YScInN3 (space group P3m1) by DFT (PBEsol) → electron effective mass 0.46 mₑ
Rb2CdI3Cl (space group Immm) by DFT (PBE) → electron effective mass 0.43 mₑ
ZrNCl (space group R-3m), sheet, 1 monolayer by DFT (LDA) → electron effective mass 0.58 mₑ
Sr2TiPbO6 (space group P4mm) by DFT (PBE) (remark: doubtful) → electron effective mass 1.24 mₑ
AgSbS3 (space group C2/m) by DFT (r2SCAN) → electron effective mass 0.27 mₑ
Ga3Al2N5 (space group Cm) by DFT (PBEsol) → electron effective mass 0.22 mₑ
SnPtSe4 (space group Imma) by DFT (PBE) → electron effective mass 0.38 mₑ
ordered InSe0.5S0.5 (space group R3m) by PBE+D3 → electron effective mass 0.11 mₑ
YScAl2N4 (space group Pmmm) by DFT (PBEsol) → electron effective mass 0.22 mₑ
ZrSn2S3Se3 (space group Cm) by DFT (LDA) (remark: doubtful: the gap is so narrow that the bands may be inverted) → electron effective mass 0.69 mₑ
LuAlO3 (space group R3c) by DFT (PBE) → electron effective mass 0.37 mₑ
ordered LiBa0.5Ca0.5H3 (space group Fm-3m) by DFT (PBEsol) → electron effective mass 0.41 mₑ